When the (10-11) facet of Ho5Tl4 [P63/mcm] is calculated with DFT (r2SCAN), the work function Φ is 3.53 eV.
When the (010) facet of BiIn2Te3 [Immm] is calculated with r2SCAN+rVV10, the work function Φ is 4.31 eV.